DFT results

Formula  System  Theory  Remark  Core-level Hf 4f7/2 binding energy (from the vacuum level of the adsorbate-free surface, calibrated to one measured line) [eV]
hydroxylated (-111) surface of monoclinic HfO2 with 2.3 terminal and 2.3 bridging OH groups per nm²  surface Hf atom (bonded to 6 O, and to F of the adsorbate; 1.9 Å below the adsorbate-free surface's top heavy atom; one of 2 alike) beside intact adsorbed octafluorocyclobutane, at a coverage of 0.76/nm²  r2SCAN ΔSCF on r2SCAN+rVV10 geometries  its lab check passed, but had no case like this; its calibration, in a metal, may not carry over; less sure for a transition metal in a compound  21.52